Calculated properties

Calculations on GdBiO3 (space group R-3) with r2SCAN yield a d ln μ/d ln V of the magnetic moment μ of 0.01 and an incompressibility K of 65.7 GPa.

With r2SCAN+rVV10, we obtain for ordered Ba0.25Sr0.75Cl2 (space group I4/mmm) a shortest Sr–Cl distance of 3.02 Å and a shortest Ba–Cl distance of 3.12 Å.

With r2SCAN, we obtain for Sr5Bi3O12 (space group P-1) an avg. Bader vol. (Sr) of 16.8 Å³, an avg. Bader vol. (Bi) of 13.6 Å³ and an avg. Bader vol. (O) of 15.4 Å³.

With r2SCAN, we obtain for YScS2 (space group R3m) a DOS at the Fermi level of 0.20 per eV per atom.

Calculations on C26H16N2S2 (space group P-1) with r2SCAN+rVV10 yield a valence-band separation E_v1 − E_v2 of 0.75 eV.

Calculations on Au4ZnGa (space group Cmc21) with r2SCAN yield an abs. cross section per particle volume (small sphere in water, 400–700 nm) of 15 μm²/μm³ and an abs. cross section per particle volume (small sphere in water, 700–1350 nm) of 2.6 μm²/μm³.

With r2SCAN, we obtain for Y3Mg2RuIr2Zn (space group Amm2) a R at λ = 450 nm of 58 %, a R at λ = 550 nm of 59 %, a R at λ = 633 nm of 58 % and a R at λ = 650 nm of 58 %.

Calculations on Li2Fe2SiO6 (space group C222) with r2SCAN+U yield a calculated smallest direct band-gap energy E_g,dir of 3.41 eV.